With GGA-PBEsol, we obtain for tetragonal Fe4CoPd2Ni (110) [No. 99] (5.6 Å film) a work function of 4.76 eV.
With GGA-PBEsol, we obtain for the (100) surface of V8AlGe2 [C2/m] (10.8 Å film) a work function of 4.12 eV.
Calculations on a freestanding sheet of tetragonal Ta2S [No. 129] (2 layers) with LDA yield a work function of 4.15 eV.
With HSE06, we obtain for monoclinic Co2Ag3Al3 (010) [No. 8] (4.3 Å film) (remark: doubtful) a work function of 4.10 eV.
Calculations on cubic VRu2Ga (110) [No. 225] (8.4 Å film) with v2-sregTM yield a work function of 4.70 eV.
With LDA, we obtain for a slab model of the (110) surface of NbPd2 (about 9 Å thick, with Ta for the outermost Nb) a work function of 5.09 eV.
With r²SCAN, we obtain for tetragonal Rh5AgIn4 (101) [No. 123] (6.2 Å film) a work function of 3.99 eV.
With GGA-PBEsol, we obtain for the (101) surface of Hf3Ge2 [P4/mbm] (4.9 Å film) a work function of 4.19 eV.
Calculations on the (001) surface of Co8Cu [I4/mmm] (7.0 Å film) with GGA-PBEsol yield a work function of 4.78 eV.
Calculations on cubic Ba2ZnIn (110) [No. 225] (8.7 Å film) with AM05 yield a work function of 1.71 eV.
With r²SCAN-L, we obtain for rhombohedral ordered Ba0.5Sr0.5F (11-20) [No. 166] (6.6 Å film) a work function of 2.11 eV.
Calculations on hexagonal Sc2SbSe (11-20) [No. 187] (9.8 Å film) with mBEEF yield a work function of 3.99 eV.
With HSE06, we obtain for monoclinic Ru3Pt2Ag (010) [No. 8] (4.1 Å film) a work function of 4.62 eV.
Calculations on cubic V2CrMn (110) [No. 225] (6.1 Å film) with HSE06 yield a work function of 4.93 eV.
With r²SCAN, we obtain for rhombohedral CuFeSb (11-20) [No. 160] (8.1 Å film) a work function of 4.49 eV.
Calculations on an Al-on-Ge substitution (4-fold site) in a sheet of Ge2Te3 (6.25% Al) with r²SCAN yield a work function of 5.12 eV.